First-principles data

With DFT (PBEsol), we obtain for the rhombohedral Ca4La(11-20) surface in #166 (thickness t = 3.8 Å) a calculated VBM–CBM gap of 0.0 eV. Calculations on a two-dimensional (2D) nanosheet of monoclinic B2S2O9 in #5 (3-layer-thick film) with HSE06+D3 yield a calculated VBM–CBM gap of 9.4 eV. Calculations on the orthorhombic BaSr2RhO5(0 1 0) surface in #71 (thickness t = 5.9 Å) with DFT (r2SCAN) yield a calculated VBM–CBM gap of 0.0 eV. With hybrid DFT (HSE06), we obtain for the trigonal ScGaAl2O6(10-10) surface in #164 (thickness t = 5.4 Å) a calculated VBM–CBM gap of 3.9 eV. With hybrid DFT (HSE06), we obtain for tetragonal Cs2HgF4 in #139 a calculated VBM–CBM gap of 3.8 eV. Calculations on the orthorhombic VPd(1 0 0) surface in #62 (thickness t = 13.8 Å) with DFT (r2SCAN) yield a calculated VBM–CBM gap of 0.0 eV. Calculations on the tetragonal NbNi2Si2(1 0 0) surface in #139 (thickness t = 5.4 Å) with hybrid DFT (HSE06) yield a calculated VBM–CBM gap of 0.0 eV. Calculations on a thin film exposing the (100) face of Ir3Ni (thickness ≈ 8 Å, Pt substituted for the outermost Ir) with hybrid DFT (HSE06) yield a calculated VBM–CBM gap of 0.0 eV.